Simulation summary

SCAN run on Hf4SiN3 [P63/mmc, No. 194] finished: DOS within ~0.4 eV of E_F = 0.362 states/eV per atom
HSE12 run on Mg2NiIn8 [P4/mmm, No. 123], neutral interstitial carbon atom (C_i), simulation box of 33 atoms finished: DOS within ~0.4 eV of E_F = 0.328 states/eV per atom